formula & space group & theory & bulk elastic modulus [GPa] & lab value \\
\hline
Na3LiH4 & Pm-3m & PET-OMAD-S (machine-learned potential) & 24 & - \\
Rb4PdPtCl8 & I4/mmm & PET-MAD-S 1.6 (machine-learned potential) & 13 & - \\
WNb7 & Im-3m & MACE-MPA-0 (machine-learned potential) & 192 & - \\
alpha-Sn & - & GFN1-xTB (tight binding) & 59 & bulk modulus 42.5 GPa (semiconducting form) \\
SnHf3Si2Ge2O16 & Pmm2 & MACE-MPA-0 (machine-learned potential) & 213 & - \\
ordered Ta0.25Nb0.75Cr2 & P3m1 & MACE-MPA-0 (machine-learned potential) & 209 & - \\
Na2TaNbO6 & P4/m & GGA-PBEsol & 140 & - \\
Cu4Co & C2/m & PET-OMat-S (machine-learned potential) & 153 & - \\
CrVTe3 & R-3 & PET-OMat-S (machine-learned potential) & 48 & - \\
ordered ScAl0.5Ga0.5O3 & R3 & SevenNet-0+D3(BJ) (machine-learned potential) & 186 & - \\
Ru6ThLaB4 & P6/mmm & GGA-PBEsol & 240 & - \\
Ga2InP2As & Cm & SevenNet-l3i5 (machine-learned potential) & 61 & - \\
Sc4YN5 & C2/m & MACE-MPA-0 (machine-learned potential) & 179 & - \\
InAl5P6 & P31m & GFN1-xTB (tight binding) & 70 & - \\
Cu3Co & Pm-3m & GGA-PBEsol & 176 & - \\
GaInS3 & R32 & GGA-PBEsol & 87 & - \\
SnPtSe4 & Imma & PET-OMat-S (machine-learned potential) & 35 & - \\
Na4BrF3 & Pm-3m & PET-MAD-S 1.6 (machine-learned potential) & 35 & - \\
ZnBe3S2Te2 & R3m & r²SCAN & 70 & - \\
Pb6SeS5 & C2/m & GGA-PBE & 52 & - \\
PdIr & P4/mmm & PW91 & 256 & - \\
YInGa2Al2N6 & P1 & MACE-MPA-0+D3(BJ) (machine-learned potential) & 157 & - \\
rock-salt NaCl & Fm-3m & SevenNet-l3i5 (machine-learned potential) & 25 & bulk modulus 24 GPa (300 K) \\
CoVSi & F-43m & DFT-LDA & 221 & - \\